Calculated properties

| formula | method | remark | thermochemical threshold energy at 0 K [eV] |
|---|---|---|---|
| gas-phase dissociative electron attachment e⁻ + SiH3(OEt) → SiH2(OEt)⁻ + H | r2SCAN-D4//ωB97X-D3(BJ) | not checked against measurements | 2.56 |